First-principles data

We ran LAK on a neutral H interstitial in ZrN in P63/mmc (under +0.8% of biaxial strain in the (0001) plane, 36-atom cell) and found that its DOS within ~0.4 eV of E_F is 0.230 states/eV per atom.